D03 Fe3Ga (Fm-3m), Ti substituting for Ga, 1 in 8 / r2SCAN+rVV10 (remark: doubtful) / energy of substitution: -0.64 eV
D019 WIr3 (P6_3/mmc), Mg_Ir, 1 in 18 / r2SCAN+D3(BJ)-ATM / energy of substitution: 0.78 eV
MgBi2O6 (P42/mnm), Au substituting for Bi, 1 in 8 / hybrid DFT (HSE06) / energy of substitution: 4.28 eV
SrCaPb (Pnma), Ga substituting for Pb, 1 in 8 / hybrid DFT (HSE06) (remark: doubtful: it includes the strain energy of another functional's geometry) / energy of substitution: 1.35 eV
La2Zn4GaAl3 (C222), Y substituting for La, 1 in 6 / DFT (r2SCAN) / energy of substitution: 0.35 eV
In2Ge2O7 (Fd-3m), W substituting for Ge, 1 in 8 / DFT (r2SCAN) / energy of substitution: 0.53 eV
MgSc3Ir2 (P4/mmm), Ca_Mg, 1 in 4 / DFT (PBEsol) / energy of substitution: 0.72 eV
V7Mo (R-3m), Ta_Mo, 1 in 4 / DFT (r2SCAN) / energy of substitution: 0.47 eV
Ba2BiNbO6 (C2/m), Zn_Bi, 1 in 4 / hybrid DFT (HSE06) (remark: doubtful: it includes the strain energy of another functional's geometry) / energy of substitution: 0.13 eV
eta-carbide Nb3Cr3C, W_Cr (6-fold site), 1 in 12 / DFT (r2SCAN) / energy of substitution: -0.20 eV
Zr3AlN2 (P6_3/mmc), C_N, 1 in 12 / OFR2 (remark: doubtful: it includes the strain energy of another functional's geometry) / energy of substitution: 1.78 eV
HfNb3WC5 (R3m), Zr_W, 1 in 4 / r2SCAN+SOC (remark: doubtful: it includes the strain energy of another functional's geometry) / energy of substitution: -2.98 eV
ThSi2-type YSi2 (I41/amd), As substituting for Si, 1 in 20 / DFT (LDA) (remark: doubtful: it includes the strain energy of another functional's geometry) / energy of substitution: 0.18 eV
NiAs-type ScTe (P6_3/mmc), vanadium incorporated on the Sc sublattice, 1 in 24 / PET-OMat-S (machine-learned potential) / energy of substitution: 2.10 eV
Au5Cu3Sn8 (P-3m1), Bi_Sn (site 4 of 4), 1 in 24 / DFT (PBEsol) / energy of substitution: 0.39 eV
LiInP2O7 (P2_1), Mg_Li, 1 in 6 / DFT (PBEsol) (remark: doubtful: the cell isn't fully relaxed) / energy of substitution: 1.20 eV